First-principles data

With optB88-vdW on rev-vdW-DF2 geometries, we obtain for an ordered monolayer of the phosphonic acid C11H25O4P (R-PO(OH)2 → RPO3H* + ½ H2, R = 11-hydroxyundecyl) on bare W(110) substrate (areal density 3.54 nm⁻², 1-molecule supercell) (remark: not checked against measurements; noisy by about 0.05 eV) a work function of the surface without the monolayer of 5.06 eV.
With CCSD(T)//PBE0-D3(BJ), we obtain for the gas-phase reaction Ti(NMe2)3(OSiH3) → Ti(NMe2)3 + OSiH3 (remark: not checked against measurements) a ΔH_diss(298 K) of the bond of 542.0 kJ/mol.
With RPBE, we obtain for the hcp Ru(0001) / 4 atomic planes of CsCl-type NiAl(110) / hcp Ru(0001) junction (listed from the bottom up, matched at 13:7:13 surface cells, strained by up to 1.5%, close-packed rows parallel) (remark: the same calculation in r2SCAN missed its lab check; an idealized interface) a work of adhesion between the NiAl and the upper Ru of 3.42 J m⁻².
Calculations on interstitial B in BN [F-43m] (charge 0, spin 1/2, about C2v symmetry, nucleus: B with 4 N at 1.52 to 1.57 Å, 4.51 Å from the atom with the most spin, mean of 4 alike) with HSE yield an e²qQ/h for ¹¹B of 0.23 MHz, an asymmetry parameter η of 0.66, a N↑ − N↓ in the atom's Voronoi cell of 0.005 electrons, an atomic s spin population ρs (PAW sphere) of 0.001 electrons and a l = 1 component of the spin population in the atom's PAW sphere of 0.003 electrons.
With r²SCAN+rVV10, we obtain for AlCl3 adsorbed on bare zinc-blende ZnS(110) (molecular adsorption, coverage 0.82 nm⁻²) (remark: this method missed its lab check; counts from the monomer, though the vapour can be largely dimers) an adsorption energy E_ads (negative = exothermic) of -2.02 eV.
Calculations on W(NtBu)2(NMe2)2 adsorbed on fluorinated α-Al2O3(0001), with 15.3 bridging F per nm² (molecular adsorption, coverage 0.73 nm⁻²) with r²SCAN+rVV10 yield a surface distortion energy of 0.00 eV, a molecular deformation energy on adsorption of 0.01 eV, an adsorbate-surface interaction energy E_int at the adsorbed geometry of -0.69 eV and a non-local dispersion part of the adsorption energy of -0.61 eV.
With transition-state theory on optB88-vdW//r²SCAN+rVV10, we obtain for the reaction HfCl4 → HfCl3* + Cl* at a full inhibitor layer of methanesulfonic acid (bound by MeSO3H → CH3SO3* + ½ H2; 5.7 per nm²) on clean ruthenium (0001) surface (1.57 nm² periodic slab, gas held at 10 Pa) (remark: not checked against measurements; from a constrained structure, not a true saddle; includes a rearrangement of the surface; the inhibitors move aside, over an unknown barrier; the top may be a constrained point on the way into the layer; with estimated vibrations) a log10(k/s⁻¹) from the adsorbed state at 250 °C of -2.8.
Calculations on gaseous SiH2MeCl⁺ (doublet, cation of: chloro(methyl)silane) with ωB97X-D3(BJ) yield a charge on the Si atom from Hirshfeld population analysis (HPA) of 0.55 e, a Hirshfeld net atomic charge of each hydrogen atom bonded only to the central silicon atom of 0.01 e, a Hirshfeld partial charge on the methyl (Me) ligand of 0.36 e, a charge on the Cl atom from Hirshfeld population analysis (HPA) of 0.08 e, a Hirshfeld spin population on the Si atom of 0.20 and an unpaired spin population on each terminal H of the central Si from Hirshfeld analysis of 0.03.
With harmonic transition-state theory on r²SCAN+rVV10//rev-vdW-DF2, we obtain for surface decomposition of SiH2F2* to SiH2F* + F* on the Si termination of CoSi2(111) (remark: the same calculation in rev-vdW-DF2 missed its lab check on barriers) a log10(kf/s⁻¹) at 200 °C of 2.7, a log10(kf/s⁻¹) at 300 °C of 4.3, a log10(kf/s⁻¹) at 400 °C of 5.4, a common logarithm of the rate constant of the back reaction in s⁻¹ per site, at 300 °C and unit coverages of 0.3 and a log10 of the reactive uptake coefficient per gas-surface collision at T = 300 °C of -9.0.
With optB88-vdW//rev-vdW-DF2, we obtain for CH2CHOH on the (111) surface of platinum (remark: the same calculation in rev-vdW-DF2 missed its lab check on binding energies) a ΔG of adsorption at 200 °C and a pressure of 10 Pa, harmonic adsorbate model of -0.17 eV, a ΔG of adsorption at 300 °C and a pressure of 10 Pa, harmonic adsorbate model of 0.10 eV and a ΔG of adsorption at 400 °C and a pressure of 10 Pa, harmonic adsorbate model of 0.36 eV.
Calculations on Ga-site Pd (Pd_{Ga}) in wurtzite gallium nitride (N↑ − N↓ equivalent to 2 μB at q = +1 and 3 μB at q = 0) with DD-r²SCAN + one-dimensional multiphonon theory with HSE06 coupling (remark: from an extrapolated curve; such values missed their lab check badly, and real capture can be far faster) yield a direct multiphonon-emission cross section for valence-band hole capture at room temperature, q = 0 of 9e-17 cm².
Calculations on Cl at the Σ13 (510)[001] STGB in bcc Mo (0.76 nm² per solute atom) with RPBE (remark: the same calculation in r2SCAN missed its lab check) yield a ΔE_seg for the most stable segregation site, bulk Mo substitutional reference (negative = attractive) of -2.27 eV.
Calculations on CH3CH2CH2CH3/RuSi(110) (CsCl-type, Ru/Si-terminated) with optB88-vdW//rev-vdW-DF2 (remark: the same calculation in rev-vdW-DF2 missed its lab check on binding energies) yield a ΔG of adsorption at 200 °C and a pressure of 10 Pa, harmonic adsorbate model of 0.60 eV, a ΔG of adsorption at 300 °C and a pressure of 10 Pa, harmonic adsorbate model of 0.84 eV and a ΔG of adsorption at 400 °C and a pressure of 10 Pa, harmonic adsorbate model of 1.07 eV.
With r²SCAN+rVV10, we obtain for the reaction Al-O + NH3 → Al-NH2 + H-O of one molecule with one Al-O bond in amorphous HfAl2O5 (at one 1.82 Å bond picked as typical, with the attacked Al bonded to 5 O, and the leaving O to 3 Al at angles of 98° and 132° to the bond, at the transition state) (remark: a learned potential made the glass; other bonds change too; the attacked bond doesn't fully break) an imaginary normal-mode frequency with the remainder of the glass matrix immobilized of 257 cm-1, a r(Al_attacked–O_leaving) of 1.98 angstrom, an Al–N distance (attacked atom to the molecule's N) of 2.16 angstrom, an interatomic distance between the reacting molecule's N and the migrating H of 1.22 angstrom and a leaving O–transferred H separation of 1.21 angstrom.
With ωB97M-V//ωB97X-D3(BJ), we obtain for H + RuCl2(CO)3 → HCl + RuCl(CO)3 (abstraction, gas phase) an Eckart tunneling correction factor for the highest transition state at 100 °C of 1, an Eckart tunneling correction factor for the highest transition state at 200 °C of 1, an Eckart tunneling correction factor for the highest transition state at 300 °C of 1 and an Eckart tunneling correction factor for the highest transition state at 400 °C of 1.
With r²SCAN+rVV10//rev-vdW-DF2, we obtain for the reaction ring-C6* → chain-C6* on Al/Ir-terminated IrAl(110) (chain-C6: a chain of bare carbon atoms, ring-C6: a ring of bare carbon atoms) (remark: the same calculation in rev-vdW-DF2 missed its lab check) an intrinsic activation energy of the surface step, from the adsorbed reactant of 0.55 eV.